Formula, Symmetry, Method, Remark, net magnetic moment μ [μB/atom]
ZrV2O7, Pa-3, r2SCAN+U, -, 0.00
Ta5Nb2, I4/mmm, DFT (r2SCAN), -, 0.00
Ti11O18, "P1, no. 1", DFT (r2SCAN), the magnetic order is undecided, 0.01
Nb3Te2, "I4/mmm, no. 139", DFT (r2SCAN), -, 0.00
HfBa2O4, "I4/mmm, no. 139", r2SCAN+rVV10, -, 0.00
In2AlP3, Cc, r2SCAN+rVV10, -, 0.00
Nb5HfC4, "C2/m, no. 12", DFT (r2SCAN), -, 0.00
Mg8Cd23SnSe32, P-42m, HSEsol, -, 0.00
GaPt, "P63/mmc, no. 194", DFT (r2SCAN), -, 0.00
CaY15Pt16P16, Fmm2, DFT (r2SCAN), -, 0.00
In4SrLi, "Immm, no. 71", r2SCAN+rVV10, -, 0.00
Pd5Sr2As3, "Ibam, no. 72", DFT (r2SCAN), -, 0.00
Pd72MgSi23, "P1, no. 1", DFT (r2SCAN), -, 0.00
Zn8La2Ca, "Immm, no. 71", r2SCAN+rVV10, -, 0.00
Bi2Ge2Se5, P-3m1, DFT (r2SCAN), -, 0.00
HfCu2Ba2S5, "C2/m, no. 12", hybrid DFT (HSE06), -, 0.00